{"compound": "PdNiSi₂(010) surface", "space_group": "Pmn2₁, No. 31", "system": "thickness t = 10.7 Å", "method": "DFT-r2SCAN", "surface energy [J/m²]": 1.8}
{"compound": "RbKLa₂Te₄(010) surface", "space_group": "C2/m, No. 12", "system": "thickness t = 7.1 Å", "method": "DFT-PBE", "surface energy [J/m²]": 0.5}
{"compound": "rock-salt AgCl(001) surface", "space_group": "Fm3̄m, No. 225", "system": "thickness t = 13.6 Å", "method": "PET-OMAD-S (machine-learned potential)", "surface energy [J/m²]": 0.2}
{"compound": "WMo₂Si₆(001) surface", "space_group": "C222, No. 21", "system": "thickness t = 6.6 Å", "method": "DFT-r2SCAN", "surface energy [J/m²]": 2.1}
{"compound": "IrNiGeSi(010) surface", "space_group": "Pmc2₁, No. 26", "system": "thickness t = 5.9 Å", "method": "DFT-r2SCAN", "remark": "doubtful: it includes the strain energy of another functional's geometry", "surface energy [J/m²]": 2.6}
{"compound": "MgZnO₂(112̄0) surface", "space_group": "R3m, No. 160", "system": "thickness t = 4.8 Å", "method": "DFT-r2SCAN", "remark": "doubtful: it includes the strain energy of another functional's geometry", "surface energy [J/m²]": 1.4}
{"compound": "Al₃P₂As(010) surface", "space_group": "Imm2, No. 44", "system": "thickness t = 11.7 Å", "method": "CHGNet 0.3.0 (machine-learned potential)", "surface energy [J/m²]": 0.5}
{"compound": "Co₂NiSi₆(101) surface", "space_group": "I4/mmm, No. 139", "system": "thickness t = 11.1 Å", "method": "DFT-PBEsol", "remark": "doubtful: it includes the strain energy of another functional's geometry", "surface energy [J/m²]": 2.0}
{"compound": "Ru₃Rh₄(100) surface", "space_group": "C2/m, No. 12", "system": "thickness t = 8.9 Å", "method": "DFT (LDA)", "remark": "doubtful: it includes the strain energy of another functional's geometry", "surface energy [J/m²]": 3.3}
{"compound": "zinc-blende ZnS(110) surface", "space_group": "F4̄3m, No. 216", "system": "thickness t = 7.6 Å", "method": "PBE+D3(BJ)", "surface energy [J/m²]": 0.7}
{"compound": "CoAg(112̄0) surface", "space_group": "P6̄m2, No. 187", "system": "thickness t = 6.8 Å", "method": "DFT-PBE", "surface energy [J/m²]": 1.0}
{"compound": "PtPdSi₂(010) surface", "space_group": "P2₁/m, No. 11", "system": "thickness t = 3.6 Å", "method": "SevenNet-l3i5 (machine-learned potential)", "surface energy [J/m²]": 1.1}
{"compound": "BaSi₂(112̄0) surface", "space_group": "P6/mmm, No. 191", "system": "thickness t = 6.2 Å", "method": "DFT-PBEsol", "surface energy [J/m²]": 0.6}
{"compound": "GaP(110) surface", "system": "thickness t = 13.5 Å", "method": "PBE+D3(BJ)", "remark": "doubtful: it includes the strain energy of another functional's geometry", "surface energy [J/m²]": 1.0, "experiment": "surface energy = 1.9 J/m² (zinc-blende, (110) face)"}
{"compound": "delafossite AgInO₂(112̄0) surface", "system": "thickness t = 9.9 Å", "method": "MACE-MPA-0 (machine-learned potential)", "surface energy [J/m²]": 0.8}
{"compound": "BaAg₂As₂(100) surface", "space_group": "I4/mmm, No. 139", "system": "thickness t = 4.5 Å", "method": "PET-MAD-S 1.6 (machine-learned potential)", "surface energy [J/m²]": 0.8}
{"compound": "rock-salt LaSe(110) surface", "system": "thickness t = 10.6 Å", "method": "rev-vdW-DF2", "remark": "doubtful: it includes the strain energy of another functional's geometry", "surface energy [J/m²]": 1.1}
{"compound": "rock-salt CdS(001) surface", "space_group": "Fm3̄m, No. 225", "system": "thickness t = 10.8 Å", "method": "PET-OMat-S (machine-learned potential)", "surface energy [J/m²]": 0.3}
{"compound": "CuAu-type NiPt(110) surface", "system": "thickness t = 9.5 Å", "method": "DFT-PBEsol", "surface energy [J/m²]": 2.5}
{"compound": "Sc₂S₃(010) surface", "space_group": "C2/m, No. 12", "system": "thickness t = 21.9 Å", "method": "vdW-DF-cx", "remark": "doubtful: it includes the strain energy of another functional's geometry", "surface energy [J/m²]": 0.8}
{"compound": "BaPCl(010) surface", "space_group": "Cc, No. 9", "system": "thickness t = 4.7 Å", "method": "DFT-PBEsol", "surface energy [J/m²]": 0.2}
{"compound": "Zn3S2Se", "space_group": "P3m1", "system": "(11-20) surface, 3.9 Å film", "method": "DFT-PBEsol", "surface energy [J/m²]": 0.4}
{"compound": "low cristobalite (SiO₂)", "system": "(100) surface, thickness t = 5.0 Å", "method": "non-SCC DFTB (tight binding)", "surface energy [J/m²]": 0.9, "experiment": "SiO2 (phase not stated): mean surface energy = 0.307 J/m² (silica)"}
{"compound": "TiN(001) surface", "system": "thickness t = 16.8 Å", "method": "DFT-PBE", "remark": "doubtful: it includes the strain energy of another functional's geometry", "surface energy [J/m²]": 1.2}